DFT results

According to a calculation of effective masses (r2SCAN on HSE06+D3's structure, without spin-orbit coupling), orthorhombic GeHfTe4 [Pmn21] has a m_h* along the lightest direction of 0.48 m0, a largest principal effective mass of holes of 0.56 m0, a vertical energy spacing from the valence band edge to the next band below of 0.13 eV, a minimum interband spacing to the next-higher band over near-edge electron states of 0.00 eV and a minimum splitting between the top two valence bands near the VBM of 0.03 eV.
According to a calculation of effective masses (r2SCAN on HSE06's structure, without spin-orbit coupling), defect chalcopyrite cadmium thioaluminate [I-4] has a m_h* along the lightest direction of 2.79 m0, a largest principal effective mass of holes of 3.10 m0, a vertical energy spacing from the valence band edge to the next band below of 0.34 eV, a smallest r²SCAN direct gap between the first and second conduction bands near the band edge of 0.61 eV and a minimum splitting between the top two valence bands near the VBM of 0.15 eV.
At the a calculation of effective masses (r2SCAN on HSE06's structure, without spin-orbit coupling) level, trigonal GaLiN [P-3m1] shows a m_h* along the lightest direction of 0.21 m0, a largest principal effective mass of holes of 7.70 m0, a vertical energy spacing from the valence band edge to the next band below of 0.89 eV, a minimum interband spacing to the next-higher band over near-edge electron states of 2.93 eV and a minimum splitting between the top two valence bands near the VBM of 0.80 eV.
At the a calculation of effective masses (r2SCAN on HSE06's structure, without spin-orbit coupling) level, SrCaO2 [R-3m] shows a m_h* along the lightest direction of 1.43 m0, a largest principal effective mass of holes of 1.59 m0, a vertical energy spacing from the valence band edge to the next band below of 0.02 eV, a minimum interband spacing to the next-higher band over near-edge electron states of 3.31 eV, a minimum splitting between the top two valence bands near the VBM of 0.00 eV and an energy separation between the CBM and the opposite-spin conduction band edge of 0.00 eV.
At the a calculation of effective masses (r2SCAN on HSE06's structure, without spin-orbit coupling) level, tetragonal MoO8Y2Zr [P4/nbm] shows a m_h* along the lightest direction of 3.27 m0, a vertical energy spacing from the valence band edge to the next band below of 0.00 eV, a minimum interband spacing to the next-higher band over near-edge electron states of 0.08 eV, a minimum splitting between the top two valence bands near the VBM of 0.00 eV, an energy separation between the CBM and the opposite-spin conduction band edge of 0.00 eV and a magnitude of the exchange splitting of the valence band edge of 0.00 eV.
At the a calculation of effective masses (r2SCAN on HSE06's structure, without spin-orbit coupling) level, CuAlSn2P4 [I-42m] shows a m_h* along the lightest direction of 0.50 m0, a largest principal effective mass of holes of 0.53 m0, a vertical energy spacing from the valence band edge to the next band below of 0.02 eV, a minimum interband spacing to the next-higher band over near-edge electron states of 1.46 eV, a minimum splitting between the top two valence bands near the VBM of 0.00 eV and a larger of the average electron and hole effective masses in r2SCAN of 0.52 m0.
At the DFT-r2SCAN level, InTeI [Cmc21] shows a m_h* along the lightest direction of 0.36 m0, a largest principal effective mass of holes of 1.01 m0, a hole DOS mass of 0.79 m0, a vertical energy spacing from the valence band edge to the next band below of 0.14 eV, a minimum splitting between the top two valence bands near the VBM of 0.07 eV and a magnitude of the exchange splitting of the valence band edge of 0.00 eV.
At the a calculation of effective masses (r2SCAN on HSE06's structure, without spin-orbit coupling) level, smithsonite (zinc carbonate) shows a m_h* along the lightest direction of 1.47 m0, a largest principal effective mass of holes of 3.74 m0, a vertical energy spacing from the valence band edge to the next band below of 0.93 eV, a smallest r²SCAN direct gap between the first and second conduction bands near the band edge of 0.18 eV, a minimum splitting between the top two valence bands near the VBM of 0.32 eV and an energy separation between the CBM and the opposite-spin conduction band edge of 0.00 eV.
At the a calculation of effective masses (r2SCAN on HSE06's structure, without spin-orbit coupling) level, Na2Al2O(BO3)2 [P-3m1] shows a m_h* along the lightest direction of 1.11 m0, a vertical energy spacing from the valence band edge to the next band below of 0.02 eV, a minimum interband spacing to the next-higher band over near-edge electron states of 2.34 eV and a minimum splitting between the top two valence bands near the VBM of 0.01 eV.
At the a calculation of effective masses (r2SCAN on HSE06+D3's structure, without spin-orbit coupling) level, tetragonal AgCl2Na [P4/mmm] shows a m_h* along the lightest direction of 0.46 m0, a largest principal effective mass of holes of 1.26 m0, a vertical energy spacing from the valence band edge to the next band below of 0.08 eV, a minimum interband spacing to the next-higher band over near-edge electron states of 3.45 eV and a minimum splitting between the top two valence bands near the VBM of 0.01 eV.
According to a calculation of effective masses (r2SCAN on HSE06's structure, without spin-orbit coupling), Ba2CdWO6 [I4/m] has a m_h* along the lightest direction of 0.99 m0, a largest principal effective mass of holes of 1.02 m0, a vertical energy spacing from the valence band edge to the next band below of 0.34 eV, a minimum interband spacing to the next-higher band over near-edge electron states of 0.42 eV and a minimum splitting between the top two valence bands near the VBM of 0.00 eV.
At the a calculation of effective masses (r2SCAN on HSE06's structure, without spin-orbit coupling) level, orthorhombic strontium niobium oxynitride [Ima2] shows a m_h* along the lightest direction of 0.21 m0, a largest principal effective mass of holes of 19.37 m0, a vertical energy spacing from the valence band edge to the next band below of 1.23 eV, a minimum interband spacing to the next-higher band over near-edge electron states of 0.26 eV, a minimum splitting between the top two valence bands near the VBM of 0.82 eV and a larger of the average electron and hole effective masses in r2SCAN of 0.54 m0.
At the a calculation of effective masses (r2SCAN on HSE06's structure, without spin-orbit coupling) level, tetragonal thallium(III) arsenate [I-4] shows a m_h* along the lightest direction of 7.27 m0, a largest principal effective mass of holes of 10.21 m0, a vertical energy spacing from the valence band edge to the next band below of 0.38 eV, a smallest r²SCAN direct gap between the first and second conduction bands near the band edge of 5.00 eV and a minimum splitting between the top two valence bands near the VBM of 0.05 eV.
At the DFT-r2SCAN level, monoclinic AsO4Sb [P21/m] shows a m_h* along the lightest direction of 0.46 m0, a largest principal effective mass of holes of 6.73 m0, a hole DOS mass of 2.52 m0, a vertical energy spacing from the valence band edge to the next band below of 0.00 eV, a minimum splitting between the top two valence bands near the VBM of 0.00 eV and a magnitude of the exchange splitting of the valence band edge of 0.00 eV.
According to a calculation of effective masses (r2SCAN on HSE06's structure, without spin-orbit coupling), orthorhombic LiSbSr [Pnma] has a m_h* along the lightest direction of 0.19 m0, a largest principal effective mass of holes of 0.84 m0, a vertical energy spacing from the valence band edge to the next band below of 0.14 eV, a minimum interband spacing to the next-higher band over near-edge electron states of 0.46 eV, a minimum splitting between the top two valence bands near the VBM of 0.08 eV and a larger of the average electron and hole effective masses in r2SCAN of 0.44 m0.
According to DFT-r2SCAN, rhombohedral CLiN3Sn [R3m] has a m_h* along the lightest direction of 1.01 m0, a largest principal effective mass of holes of 3.04 m0, a hole DOS mass of 6.18 m0, a vertical energy spacing from the valence band edge to the next band below of 0.48 eV, a minimum splitting between the top two valence bands near the VBM of 0.00 eV and a magnitude of the exchange splitting of the valence band edge of 0.00 eV.
According to a calculation of effective masses (r2SCAN on HSE06+D3's structure, without spin-orbit coupling), trigonal Br2Cd2Se [P-3m1] has a m_h* along the lightest direction of 0.76 m0, a vertical energy spacing from the valence band edge to the next band below of 0.00 eV, a minimum interband spacing to the next-higher band over near-edge electron states of 1.62 eV and a minimum splitting between the top two valence bands near the VBM of 0.00 eV.
According to a calculation of effective masses (r2SCAN on HSE06's structure, without spin-orbit coupling), monoclinic gallium antimonate [P2/c] has a m_h* along the lightest direction of 1.76 m0, a largest principal effective mass of holes of 12.14 m0, a vertical energy spacing from the valence band edge to the next band below of 0.40 eV, a minimum interband spacing to the next-higher band over near-edge electron states of 3.73 eV and a minimum splitting between the top two valence bands near the VBM of 0.10 eV.
According to a calculation of effective masses (r2SCAN on HSE06's structure, without spin-orbit coupling), orthorhombic KLiO3Ti [Cmcm] has a m_h* along the lightest direction of 1.45 m0, a largest principal effective mass of holes of 8.10 m0, a vertical energy spacing from the valence band edge to the next band below of 0.26 eV, a minimum interband spacing to the next-higher band over near-edge electron states of 0.79 eV and a minimum splitting between the top two valence bands near the VBM of 0.00 eV.
According to a calculation of effective masses (r2SCAN on HSE06's structure, without spin-orbit coupling), B2 rubidium hydride has a m_h* along the lightest direction of 0.60 m0, a largest principal effective mass of holes of 0.60 m0, a vertical energy spacing from the valence band edge to the next band below of 3.00 eV, a minimum interband spacing to the next-higher band over near-edge electron states of 2.83 eV and a minimum splitting between the top two valence bands near the VBM of 3.00 eV.
According to a calculation of effective masses (r2SCAN on HSE06's structure, without spin-orbit coupling), Mg2H2Se [P-3m1] has a m_h* along the lightest direction of 0.52 m0, a largest principal effective mass of holes of 0.53 m0, a vertical energy spacing from the valence band edge to the next band below of 1.47 eV, a minimum interband spacing to the next-higher band over near-edge electron states of 1.53 eV and a minimum splitting between the top two valence bands near the VBM of 1.39 eV.
According to a calculation of effective masses (r2SCAN on HSE06's structure, without spin-orbit coupling), orthorhombic Hf10Li11N9O12 [Immm] has a m_h* along the lightest direction of 0.24 m0, a largest principal effective mass of holes of 6.92 m0, a vertical energy spacing from the valence band edge to the next band below of 0.03 eV, a minimum interband spacing to the next-higher band over near-edge electron states of 0.42 eV, a minimum splitting between the top two valence bands near the VBM of 0.01 eV and an energy separation between the CBM and the opposite-spin conduction band edge of 0.00 eV.
According to a calculation of effective masses (r2SCAN on HSE06's structure, without spin-orbit coupling), trigonal O2SrTl2 [P-3m1] has a m_h* along the lightest direction of 0.90 m0, a largest principal effective mass of holes of 2.13 m0, a vertical energy spacing from the valence band edge to the next band below of 0.87 eV, a minimum interband spacing to the next-higher band over near-edge electron states of 3.06 eV and a minimum splitting between the top two valence bands near the VBM of 0.46 eV.
According to r2SCAN+rVV10, Mg2NiH4 [I-42m] has a m_h* along the lightest direction of 0.31 m0, a largest principal effective mass of holes of 0.72 m0, a hole DOS mass of 0.53 m0, a vertical energy spacing from the valence band edge to the next band below of 1.85 eV, a minimum splitting between the top two valence bands near the VBM of 1.75 eV and a magnitude of the exchange splitting of the valence band edge of 0.00 eV.
At the a calculation of effective masses (r2SCAN on HSE06's structure, without spin-orbit coupling) level, tetragonal CsCuMgSe2 [I-4m2] shows a m_h* along the lightest direction of 1.05 m0, a largest principal effective mass of holes of 28.44 m0, a hole DOS mass of 4.33 m0, a vertical energy spacing from the valence band edge to the next band below of 0.00 eV and a minimum splitting between the top two valence bands near the VBM of 0.00 eV.
At the a calculation of effective masses (r2SCAN on HSE06's structure, without spin-orbit coupling) level, orthorhombic AgNa3S2 [Ibam] shows a m_h* along the lightest direction of 1.46 m0, a largest principal effective mass of holes of 2.03 m0, a vertical energy spacing from the valence band edge to the next band below of 0.20 eV, a minimum interband spacing to the next-higher band over near-edge electron states of 0.75 eV and a minimum splitting between the top two valence bands near the VBM of 0.03 eV.
According to a calculation of effective masses (r2SCAN on HSE06+D3's structure, without spin-orbit coupling), cubic indium(I) bromide [P213] has a m_h* along the lightest direction of 0.84 m0, a largest principal effective mass of holes of 0.84 m0, a hole DOS mass of 2.07 m0, a vertical energy spacing from the valence band edge to the next band below of 0.00 eV and a minimum splitting between the top two valence bands near the VBM of 0.00 eV.
According to a calculation of effective masses (r2SCAN on HSE06's structure, without spin-orbit coupling), rhombohedral S3SeSnSr3 [R3m] has a m_h* along the lightest direction of 0.22 m0, a largest principal effective mass of holes of 0.27 m0, a vertical energy spacing from the valence band edge to the next band below of 2.55 eV, a minimum interband spacing to the next-higher band over near-edge electron states of 0.00 eV, a minimum splitting between the top two valence bands near the VBM of 2.43 eV and an energy separation between the CBM and the opposite-spin conduction band edge of 0.00 eV.
At the DFT-r2SCAN level, monoclinic Ga2InSe3 [Cm] shows a m_h* along the lightest direction of 0.19 m0, a largest principal effective mass of holes of 2.43 m0, a hole DOS mass of 1.14 m0, a vertical energy spacing from the valence band edge to the next band below of 1.13 eV, a minimum splitting between the top two valence bands near the VBM of 1.03 eV and a magnitude of the exchange splitting of the valence band edge of 0.00 eV.
According to a calculation of effective masses (r2SCAN on HSE06's structure, without spin-orbit coupling), orthorhombic AuRbS [Cmcm] has a m_h* along the lightest direction of 0.53 m0, a largest principal effective mass of holes of 5.59 m0, a hole DOS mass of 1.48 m0, a vertical energy spacing from the valence band edge to the next band below of 1.52 eV and a minimum splitting between the top two valence bands near the VBM of 1.37 eV.
At the a calculation of effective masses (r2SCAN on HSE06's structure, without spin-orbit coupling) level, double perovskite Cl6Cs2InSb shows a m_h* along the lightest direction of 0.13 m0, a largest principal effective mass of holes of 0.13 m0, a minimum interband spacing to the next-higher band over near-edge electron states of 0.00 eV, an energy separation between the CBM and the opposite-spin conduction band edge of 0.00 eV, a magnitude of the exchange splitting of the valence band edge of 0.00 eV and a larger of the average electron and hole effective masses in r2SCAN of 0.39 m0.
According to a calculation of effective masses (r2SCAN on HSE06+D3's structure, without spin-orbit coupling), orthorhombic ISeY [Pmmn] has a m_h* along the lightest direction of 0.66 m0, a largest principal effective mass of holes of 1.06 m0, a vertical energy spacing from the valence band edge to the next band below of 0.65 eV, a minimum interband spacing to the next-higher band over near-edge electron states of 0.00 eV and a minimum splitting between the top two valence bands near the VBM of 0.00 eV.